DFT results

[r²SCAN+rVV10] (110) surface of molybdenum carrying 0.9 O per nm² on the terrace, etch step *MoO + *O → MoO2(g) (the Mo is an adatom, and takes O from the terrace), 1.12 nm² surface cell (remark: not checked against measurements; other bonds change too): energy of reaction to the adsorbed products, desorption energy not included = 0.12 eV
[r²SCAN+rVV10] (111)-oriented palladium with a clean surface, etch step XeF2(g) → F (on 3 Pd) + XeF (on 1 Pd) (XeF2 breaking its Xe-F bond), 1.05 nm² surface cell (remark: not checked against measurements; r2SCAN+rVV10's magnetism here may be an artefact): reaction energy relative to the separated reactants = -1.84 eV
[r²SCAN+rVV10//rev-vdW-DF2] CH2CHCHC* → CHCHCHC* + H* on Al/Rh-terminated RhAl(110) (remark: not checked against measurements): ΔE_r (each adsorbed species calculated separately) = 0.00 eV
[optB88-vdW//r²SCAN+rVV10] amorphous SiO2 with 4.1 OH per nm², reaction O-H* + MoF6 → O-MoF5* + HF at a full inhibitor layer of butylphosphonic acid (bound by BuPO3H2 + OH* → PC4H10O3* + H2O; 3.4 per nm²), less one molecule per cell,, 1.45 nm² cell (remark: not checked against measurements; one patch of a glass that a learned potential made; the separated products may be too high; the slab has a lower form): reaction energy from the separated reactants to the separated products = -0.13 eV
[RPBE//rev-vdW-DF2] surface step CH2CHCH2* + O* → CH2CCH2* + OH* on the (111) face of iridium (remark: not checked against measurements): ΔE_r (each adsorbed species calculated separately) = 0.22 eV
[optB88-vdW//rev-vdW-DF2] elementary step CHOH* + * → HCO* + H* on W(110) (remark: not checked against measurements): ΔE_r (each adsorbed species calculated separately) = -1.53 eV
[r²SCAN+rVV10] (110)-oriented silicon terminated with one hydrogen per topmost surface atom, reaction PH3 → PH2* + H* (opening one of the surface's Si-Si bonds), 1.25 nm² supercell (remark: not checked against measurements): reaction energy to the adsorbed products, relative to the separated reactants = 0.24 eV
[r²SCAN on r²SCAN+rVV10 geometries] amorphous carbon-doped silicon oxide (SiCOH) with a methyl/Si molar ratio of unity (represented by Si22C22O33H66), reaction Si-O + HBr → Si-Br + H-O of one molecule with one Si-O bond, representative scissile bond of 1.63 Å, attacked Si center bearing 3 O and 1 C, departing O 2-fold coordinated by Si with a bond angle of 133° (remark: the same calculation in r2SCAN+rVV10 missed its lab check on reaction energies; the glass is a bond-switching model): Δ_rE relative to the infinitely separated molecule and glass, negative if exoergic = 0.76 eV